{"compound": "HfZrTi₂S₈", "space_group": "P1̄", "method": "r2SCAN+D3(BJ)", "remark": "doubtful: the cell and its end members may not have kept one structure", "alloy formation enthalpy from the C2/m parent compounds ZrTiS₄ and HfTiS₄ [meV atom⁻¹]": 0.225}